Calculations on a single Ti adatom on monolayer WSe2 with transition-state theory on HSE06//r²SCAN+rVV10 with r²SCAN+rVV10's prefactor (remark: the same calculation in r2SCAN+rVV10 missed its lab check on barriers) yield a site-to-site jump frequency per path along the easiest direction at 25 °C of 3.6e+09 s⁻¹, a site-to-site jump frequency per path along the easiest direction at 100 °C of 1.8e+10 s⁻¹, a site-to-site jump frequency per path along the easiest direction at 250 °C of 1.2e+11 s⁻¹ and a site-to-site jump frequency per path along the easiest direction at 400 °C of 3.2e+11 s⁻¹.
Calculations on a single N adatom on the W(211) surface with transition-state theory on r²SCAN+rVV10 with PBEsol's prefactor (remark: this method missed its lab check on barriers; the program warned about an electronic state; the slab's magnetism may be an artefact) yield a site-to-site jump frequency per path along the easiest direction at 25 °C of 0.021 s⁻¹, a site-to-site jump frequency per path along the easiest direction at 100 °C of 19 s⁻¹, a site-to-site jump frequency per path along the easiest direction at 250 °C of 43000 s⁻¹ and a site-to-site jump frequency per path along the easiest direction at 400 °C of 3.2e+06 s⁻¹.
Calculations on a single Cr adatom on the Ir(100) surface with transition-state theory on r²SCAN+rVV10 (remark: this method missed its lab check on barriers; functionals disagree on its spin) yield a site-to-site jump frequency per path along the easiest direction at 25 °C of 0.37 s⁻¹, a site-to-site jump frequency per path along the easiest direction at 100 °C of 150 s⁻¹, a site-to-site jump frequency per path along the easiest direction at 250 °C of 150000 s⁻¹ and a site-to-site jump frequency per path along the easiest direction at 400 °C of 7e+06 s⁻¹.
Calculations on a single Pt adatom on Rh(111) under 1.5% of biaxial compression with transition-state theory on r²SCAN+rVV10 with PBEsol's prefactor (remark: not checked against measurements; the slab's magnetism may be an artefact) yield a site-to-site jump frequency per path along the easiest direction at 25 °C of 6.1e+08 s⁻¹, a site-to-site jump frequency per path along the easiest direction at 100 °C of 2.9e+09 s⁻¹, a site-to-site jump frequency per path along the easiest direction at 250 °C of 1.7e+10 s⁻¹ and a site-to-site jump frequency per path along the easiest direction at 400 °C of 4.7e+10 s⁻¹.